Simulation summary

zinc blende CdS by PBEsol -> lattice constant a 5.833 Å, density 4.836 g/cm³, mean distance to the nearest neighbour 2.526 Å, shortest distance from S to its first shell of neighbours 2.526 Å, longest distance from S to its first shell of neighbours 2.526 Å; vs experiment: a = 5.83 Å (zincblende, 300 K), density = 4.82 g/cm³ (cubic)
ordered NiGe0.25Si0.75 (Pm), +0.5% strain applied along the [100] axis by PBE -> lattice constant a 5.276 Å, lattice constant b 3.364 Å, lattice constant c 5.693 Å, density 6.437 g/cm³, mean distance to the nearest neighbour 2.306 Å, shortest distance from Ge to its first shell of neighbours 2.357 Å
Tb3FeAlS7 (P63) by PBE -> lattice constant a 9.631 Å, lattice constant c 6.140 Å
ordered Sn0.0625Si0.25Ge0.6875 (Pm), (010) biaxial strain, ε = +1% by r2SCAN -> lattice constant a 6.987 Å, lattice constant b 3.986 Å, lattice constant c 13.27 Å, density 4.628 g/cm³, mean distance to the nearest neighbour 2.432 Å, shortest distance from Si to its first shell of neighbours 2.338 Å
InGaO3 (Cm), -0.8% uniaxial strain along [001] by PBEsol -> lattice constant a 12.28 Å, lattice constant b 3.180 Å, lattice constant c 6.372 Å, density 6.458 g/cm³, mean distance to the nearest neighbour 1.952 Å, shortest distance from O to its first shell of neighbours 1.875 Å
Mg3S2Se (P3m1), external pressure of 3 GPa by PBEsol -> lattice constant a 3.992 Å, lattice constant c 9.798 Å, density 2.653 g/cm³, mean distance to the nearest neighbour 2.425 Å, mean distance from the Mg site to its 4 nearest neighbours 2.447 Å
Pb2GaVO6 (P4/mmm), external pressure of 4 GPa by PBE -> lattice constant a 3.887 Å, lattice constant c 7.834 Å, density 8.855 g/cm³, mean distance to the nearest neighbour 2.057 Å
CoNiGeSi (Pmm2) by PBEsol -> lattice constant a 2.952 Å, lattice constant b 3.363 Å, lattice constant c 4.776 Å, density 7.649 g/cm³, mean distance to the nearest neighbour 2.352 Å
WVC2 (Pmm2) by PBE -> lattice constant a 2.778 Å, lattice constant b 2.881 Å, lattice constant c 4.981 Å, density 10.78 g/cm³, mean distance to the nearest neighbour 2.157 Å, shortest distance from W to its first shell of neighbours 2.173 Å
spinel CoNi2O4 (Fd-3m) by PBE+U -> lattice constant a 8.267 Å
Li4BiFe3O8 (R-3m) by PBE+U -> lattice constant a 6.270 Å, lattice constant c 14.85 Å
ordered TiSnS2.5Se1.5 (Pm) by r2SCAN+D3(BJ) -> lattice constant a 6.359 Å, lattice constant b 3.581 Å, lattice constant c 11.85 Å, density 4.494 g/cm³, mean distance to the nearest neighbour 2.502 Å, β of the conventional cell 90.70 °